First-principles data

## AuInPdPt (#25), under biaxial strain of -0.5% in the (001) plane
PBE results
density of states within about 0.2 eV of the Fermi level: 0.283 states/eV per atom
mean Fermi velocity: 8.412 10⁵ m/s
energy relative to the unstrained cell: 0.514 meV/atom
mean in-plane stress, positive in tension: -0.992 GPa

## FeMnTiV (#99), pressure: 2.5 GPa
LDA results
remark: doubtful: the average over energy may be far from the value at the Fermi level itself, and can even change the other way
density of states within about 0.2 eV of the Fermi level: 0.307 states/eV per atom

## CuInNaS3 (#44)
WC results
density of states within about 0.2 eV of the Fermi level: 0.430 states/eV per atom

## YPbPS (P4/mmm), -1.2% biaxial strain in the (001) plane
rVV10 results
remark: doubtful
density of states within about 0.2 eV of the Fermi level: 0.048 states/eV per atom